Crystal, Symmetry, Theory, Result
rhombohedral calcium yttrium bismuth oxide Ca2YBiO6, "R3, rhombohedral", DFT-r2SCAN, electron DOS mass mde 0.75 m₀; effective density of states for electrons at T = 300 K 1.6e+19 cm^-3; gap to the next-higher conduction band 3.49 eV; effective mass of a hole (m*h) 7.4 m₀; valence band DOS mass 15 m₀; effective density of states in the valence band at 300 K 1.4e+21 cm^-3
monoclinic AlB12C2, "Cm, monoclinic", DFT-r2SCAN, average Bader volume per Al atom 3.9 Å^3; average Bader volume per B atom 6.8 Å^3; average Bader volume per C atom 14.4 Å^3